Computed values

formula; space group; case; method; result
FeCoZnSi; No. 216; pressurized to 9 GPa; SCAN; "electronic DOS g(EF) 0.528 states/eV per atom; average electron speed at the Fermi level 3.852 10⁵ m/s; spin polarization near EF -53.98 %; highest spin magnetic moment among all atomic sites 2.650 Bohr magnetons"
cubic VO; -; -; RPBE; "electronic DOS g(EF) 1.299 states/eV per atom; average electron speed at the Fermi level 4.010 10⁵ m/s"